First-principles data

Crystal & Symmetry & Functional & Result \\
\hline
ZrSn2S6 & P-31m & LDA & elastic stiffness coefficient c33 34.63 GPa; elastic stiffness coefficient c44 11.98 GPa; polycrystalline Poisson's ratio ν (Hill average) 0.273 \\
SrPdAgSi2 (strontium palladium silver silicide) & I-4m2, #119 & PBEsol & elastic stiffness coefficient c33 163.0 GPa; elastic stiffness coefficient c44 55.89 GPa; polycrystalline Poisson's ratio ν (Hill average) 0.293; longitudinal sound velocity v_l (polycrystalline) 5.035 km s⁻¹; polycrystalline shear wave velocity 2.726 km s⁻¹; θ_D from elastic constants 341.2 K \\
TiCdTeO6 & P312, #149 & PBEsol & elastic stiffness coefficient c33 132.7 GPa; elastic stiffness coefficient c44 33.98 GPa; polycrystalline Poisson's ratio ν (Hill average) 0.330; longitudinal sound velocity v_l (polycrystalline) 5.671 km s⁻¹; polycrystalline shear wave velocity 2.855 km s⁻¹; θ_D from elastic constants 413.1 K \\
VMoC (vanadium molybdenum carbide) & P3m1, #156 & HSE06 & elastic stiffness coefficient c33 514.0 GPa; elastic stiffness coefficient c44 131.6 GPa; polycrystalline Poisson's ratio ν (Hill average) 0.251 \\
Y-Sc-Pd compound YSc2Pd3 & P4/mmm, #123 & PBEsol & elastic stiffness coefficient c33 169.3 GPa; elastic stiffness coefficient c44 39.38 GPa; polycrystalline Poisson's ratio ν (Hill average) 0.349; longitudinal sound velocity v_l (polycrystalline) 4.708 km s⁻¹; polycrystalline shear wave velocity 2.265 km s⁻¹; θ_D from elastic constants 286.6 K \\
Sc-Fe-Zn compound Sc5FeZn4 & P4/mmm, #123 & r²SCAN & elastic stiffness coefficient c33 122.1 GPa; elastic stiffness coefficient c44 70.46 GPa; polycrystalline Poisson's ratio ν (Hill average) 0.257; longitudinal sound velocity v_l (polycrystalline) 5.583 km s⁻¹; polycrystalline shear wave velocity 3.195 km s⁻¹; θ_D from elastic constants 405.2 K \\
Ti-Ru-Al compound TiRu5Al4 & P4/mmm, #123 & PBEsol & elastic stiffness coefficient c33 353.2 GPa; elastic stiffness coefficient c44 111.1 GPa; polycrystalline Poisson's ratio ν (Hill average) 0.289; longitudinal sound velocity v_l (polycrystalline) 6.690 km s⁻¹; polycrystalline shear wave velocity 3.642 km s⁻¹; θ_D from elastic constants 509.4 K \\
Y4Al2O (yttrium aluminum oxide) & I4/mmm, #139 & PBEsol & elastic stiffness coefficient c33 115.7 GPa; elastic stiffness coefficient c44 15.66 GPa; polycrystalline Poisson's ratio ν (Hill average) 0.301; longitudinal sound velocity v_l (polycrystalline) 5.171 km s⁻¹; polycrystalline shear wave velocity 2.756 km s⁻¹; θ_D from elastic constants 321.2 K \\
Ge4SnSiN8 & R3m, #160 & PBEsol & elastic stiffness coefficient c33 496.5 GPa; elastic stiffness coefficient c44 148.7 GPa; maximum zone-centre vibrational frequency of the computational cell 826.1 1/cm; ΔE_mix vs. R3m Ge2SiN4 and R3m Ge2SnN4 55.19 meV atom⁻¹; polycrystalline Poisson's ratio ν (Hill average) 0.215; empirical-model Hv 24.48 GPa \\
Hf2NbSb (hafnium niobium antimonide) & P4/mmm, #123 & PBEsol & elastic stiffness coefficient c33 249.4 GPa; elastic stiffness coefficient c44 76.45 GPa; polycrystalline Poisson's ratio ν (Hill average) 0.273 \\
TiCoGe (titanium cobalt germanide) & P6_3mc, #186 & PBEsol & elastic stiffness coefficient c33 186.6 GPa; elastic stiffness coefficient c44 71.06 GPa; polycrystalline Poisson's ratio ν (Hill average) 0.326; longitudinal sound velocity v_l (polycrystalline) 5.894 km s⁻¹; polycrystalline shear wave velocity 2.998 km s⁻¹; θ_D from elastic constants 419.6 K \\
Sc2AsO & R-3m, #166 & HSE06 & elastic stiffness coefficient c33 217.6 GPa; elastic stiffness coefficient c44 91.51 GPa; polycrystalline Poisson's ratio ν (Hill average) 0.272 \\